DFT results

formula; symmetry; system; lab value; functional; remark; result
Ga3In4BSb8; P3m1; -; -; PET-OMAD-S (machine-learned potential); -; "shear modulus (Hill average) 21.31 GPa; Young's modulus (Hill average) 55.52 GPa; elastic constant C11 73.39 GPa; elastic constant C12 35.05 GPa; elastic constant C13 26.86 GPa; elastic constant C33 99.33 GPa"
SnGaAu2La; P4/nmm; -; -; MACE-MPA-0 (machine-learned potential); -; formation energy -0.67 eV per atom
Sc4C3; I-43d; Br dopant on a C site (BrC), substitution level 1/12; -; N12; doubtful: a missing or small moment may come from starting with too little spin, or none; calculated widest gap near the Fermi level 0.319 eV
Sc5SiS4; I4/m; -; -; PET-MAD-S 1.6 (machine-learned potential); -; bulk modulus 90 GPa
VNb3; Fm-3m; neutral Nb monovacancy (v_Nb) (next to 4 Nb and 4 V), supercell of 32 atoms, under vanadium-rich conditions; -; PET-MAD-S 1.6 (machine-learned potential); -; formation energy 3.01 eV
In6Zr5Mg; P-1; neutral In self-interstitial (In_i), relative to the pure elements, supercell of 24 atoms; -; DFT (LDA); doubtful: it includes the strain energy of another functional's geometry; formation energy 1.50 eV
BiAlPt2ZrHf; I-4; -; -; r2SCANh; -; calculated band gap 1.42 eV
Pt2Ni2CuRu3; I4mm; -; -; rVV10; -; calculated band gap 0.00 eV
LiNbO3-type magnesium metatitanate; R3c; -; MgTiO3 (geikielite, R-3): band gap = 3.7 eV; DFT-HSE06; -; "calculated widest gap near the Fermi level 5.043 eV; calculated gap between filled and empty levels 5.043 eV"
InRh2Mg; Fm-3m; -; -; DFT-HSE06; -; calculated band gap 0.00 eV
InNaSeTe; Cc; neutral Te monovacancy (VTe), relative to the pure elements, supercell of 32 atoms; -; r2SCAN+rVV10+SOC; doubtful: it includes the strain energy of another functional's geometry; formation energy 1.79 eV
(110)-oriented Al2CuPt2Ti surface; P2/m; thickness t = 7.5 Å; -; DFT-HSE06; -; calculated band gap 0.00 eV
Pt2Pd2Fe; Cm; -; -; DFT-PBEsol; -; "density of states within about 0.4 eV of the Fermi level 1.150 states/eV per atom; spin polarisation near the Fermi level -18.51 %; shear modulus (Hill average) 77.60 GPa; Young's modulus (Hill average) 208.9 GPa; highest zone-centre vibration of the computed cell 204.7 cm⁻¹; largest spin moment on one atom 3.200 μB"
(110)-oriented Cd2Sr surface; Imma; thickness t = 8.5 Å; -; WC; -; work function 2.43 eV
ZnMn4N3; P6_3/mmc; Al dopant on a Zn site (AlZn), x_Al = 16.7%; -; DFT-HSE06; -; "net spin moment of the cell 76.85 μB; largest spin moment on one atom 3.320 μB"
Sn3Ge7Si2; P3m1; neutral Ge-on-Sn antisite (next to 1 Si and 3 Sn), 36-atom cell; -; DFT-PBEsol; doubtful; density of states within about 0.4 eV of the Fermi level 0.165 states/eV per atom
MgFeSn2O6; R3; neutral Sn-on-Fe antisite, 40-atom cell; -; DFT-r2SCAN; -; "mean outward shift of the defect site's first shell of neighbours 0.140 Å; largest shift of a host atom 0.291 Å"
Si4C; I41/amd; -; -; rVV10; -; density of states within about 0.4 eV of the Fermi level 0.096 states/eV per atom
Cu3Sr2BaAs3; R32; -; -; PBEsol+D3; -; density of states within about 0.4 eV of the Fermi level 0.249 states/eV per atom
Ru2Mo; -; (0001) surface slab, ~13 Å thick; -; HSE12s; -; work function 4.50 eV
Mg2FeGa3; P63/mmc; -; -; DFT-HSE06; -; "density of states within about 0.4 eV of the Fermi level 0.243 states/eV per atom; spin polarisation near the Fermi level -11.09 %; largest spin moment on one atom 2.676 μB"
SnTa3; Pm-3n; Bi dopant on a Sn site (BiSn), x_Bi = 25%; -; DFT-HSE06; -; density of states within about 0.4 eV of the Fermi level 0.682 states/eV per atom
Rh3Si; I4/mcm; In substituting for Si, 1 in 8; -; MS-B86bl; -; density of states within about 0.4 eV of the Fermi level 0.810 states/eV per atom
Ga3RuY; Pm-3m; Al dopant on a Ga site (AlGa) (14-fold site), substitution level 1/18; -; r2SCAN+rVV10; -; density of states within about 0.4 eV of the Fermi level 0.396 states/eV per atom
Zr5Sb3Se; P63/mcm; neutral Zr vacancy (5-fold site), 36-atom cell, from the pure elements; -; PET-OMAD-S (machine-learned potential); -; formation energy 1.38 eV
CaIr2Al9; P6/mmm; -; -; MACE-MPA-0 (machine-learned potential); -; "elastic constant C44 49.75 GPa; Poisson's ratio (Hill average) 0.316"
BaPdSn; P213; (001) surface, 10.6 Å film; -; DFT-r2SCAN; -; work function 3.24 eV
B5N2PAs2; Cm; neutral B vacancy (site 4 of 5), 30-atom cell, from the pure elements; -; DFT-r2SCAN; doubtful: a reported test of magnetic order or of stability may not show what is said of it; formation energy 0.45 eV
silver metavanadate; P1; Zn dopant on an Ag site (Zn_Ag) (site 2 of 4), substitution level 1/8; -; DFT-r2SCAN; -; "lattice constant a 3.537 Å; lattice constant b 7.989 Å; lattice constant c 9.158 Å; mean distance from the doped site to its 5 nearest neighbours 2.076 Å; change in volume per atom -1.570 %"
manganese diboride; P6/mmm; Ga dopant on a B site (GaB), substitution level 1/16; -; MS1; doubtful: it includes the strain energy of another functional's geometry; substitution energy 3.51 eV
SrBi2O4; C2/m; Ca substituting for Sr, 1 in 4; -; r2SCAN+D3(BJ); -; "lattice constant a 19.23 Å; lattice constant b 4.305 Å; lattice constant c 5.997 Å; mean distance from the doped site to its 7 nearest neighbours 2.531 Å; change in volume per atom -1.465 %"
ordered Si0.5Ge0.5O2; C2; -; -; DFT-PBEsol; -; volume 14.2 Å³ per atom